First-principles data

SiH2I2/β-Si3N4(0001) with 6.0 NH2 and 6.0 NH per nm², coverage 0.67 per nm², intact; r2SCAN+rVV10; shortest adsorbate–surface Si–N distance: 1.97 Å; shortest H-bond distance r(H···I), surface N-H donor: 2.88 Å; largest adsorption-induced change in I-Si bond length: 0.270 Å; largest adsorption-induced change in Si-H bond length: 0.001 Å
SiH4 adsorbed on bare TiN(100), coverage 0.86 per nm², intact; vdW-DF2; shortest adsorbate–surface Si–N distance: 1.78 Å